{"compound": "the reaction NH3* + O* → NH2* + OH* on W(110)", "method": "RPBE//rev-vdW-DF2", "remark": "not checked against measurements", "reaction energy for separately adsorbed reactants and products [eV]": 0.57}
{"compound": "gas-phase dissociative ionization e⁻ + GaMe2(NiPr2) → GaMe(NiPr2) + CH3⁺ + 2 e⁻", "method": "r²SCAN-D4//ωB97X-D3(BJ)", "remark": "not checked against measurements", "thermodynamic energy threshold E_thr at 0 K [eV]": 13.16}
{"compound": "non-crystalline SiCN hydrogenated to 21 at.% H (cell formula Si46N32C26H28)", "system": "one triplet O2 molecule, transition state at the bottleneck of one simulation cell, in a ring of 9 Si, 4 C and 5 N atoms, centered 1.37 Å from the nearest atom of the unperturbed glass, shortest contact O–H 1.74 Å", "method": "r²SCAN+rVV10", "remark": "the glass is a bond-switching model; the search can miss sites where the gas takes an electron or reacts; for the intact gas, which may also react with the glass; another electronic state may be lower", "ω_harm of the guest (highest mode, fixed host) [cm⁻¹]": 1430, "harmonic vibrational frequency of the guest's 2nd highest mode with the glass atoms frozen [cm⁻¹]": 330, "guest harm. vib. freq. (3rd highest, glass fixed) [cm⁻¹]": 290, "4th highest harmonic frequency of the guest (host atoms fixed) [cm⁻¹]": 210, "5th highest harmonic frequency of the guest (host atoms fixed) [cm⁻¹]": 180}
{"compound": "α-quartz SiO2", "space_group": "P3221", "system": "C(Si) defect, charge 0, C2 symmetry, local vibrational mode: the 3rd highest of 6, in a phonon gap", "method": "r2SCAN", "remark": "its lab check passed, but had no case like this", "wave number within the harmonic approximation [cm⁻¹]": 980, "ω_harm (¹²C → ¹³C at the defect's C) [cm⁻¹]": 962}